Calculated properties

With r2SCAN meta-GGA, we obtain for Al substituting for Si at the Σ11 (113)[1-10] symmetric tilt grain boundary in fluorite CoSi2 (one solute atom per 0.94 nm²) (remark: not checked against measurements) a segregation energy from a substitutional site in bulk CoSi2 (negative if bound) (most stable site) of -0.64 eV.